When PtSnS2Se2 (C2/m, monoclinic) is calculated with PBE+D3(BJ), the isotropic shear modulus μ (Hill approximation) is 23.84 GPa, the Young's modulus E in the Hill approximation is 59.28 GPa and the isotropic Poisson ratio (VRH) is 0.243.
When IrRu3O8 (C2/m, monoclinic) is calculated with PBE+rVV10L, the density of states N(E) averaged over approximately EF ± 0.4 eV is 0.549 states/eV per atom.
When the neutral point defect Sn_i in Sn4As3 (R-3m, rhombohedral) (Sn-rich limit, 28-atom supercell) is calculated with r²SCAN, the defect formation enthalpy ΔHf is 2.3 eV.
We ran GGA-PBEsol on Al4HfZrC5 (R3m) and found that its enthalpy of formation is -0.4 eV per atom.
When SnZnCu (Fmmm, orthorhombic) is calculated with GGA-PBE, the enthalpy of formation is 0.0 eV per atom.
We ran r2SCAN+rVV10 on a sheet of Sb2SeTe2 (R-3m) (3 layers) (remark: doubtful) and found that its electron affinity χ is 4.1 eV.
We ran RPBE on the (110) surface of InBi (F-43m) (19.4 Å film) (remark: doubtful: it includes the strain energy of another functional's geometry) and found that its γ_surf is 0.2 J/m^2.
When the point defect As_Te in Pb3S2Te (P-3m1, trigonal) (1 in every 4 substituted) is calculated with r²SCAN (remark: doubtful), the substitution energy is 1.4 eV.